Compound	Space group	Functional	Remark	E_mix (ref. AuAg2Sn and CuAg2Sn, both P4/mmm) [meV/atom]
Ag6Au2CuSn3	C2/m	AM05	doubtful: it includes the strain energy of another functional's geometry	4.465
Ag6AuCu2Sn3	C2/m	DFT-r2SCAN	doubtful: the cell and its end members may not have kept one structure	6.496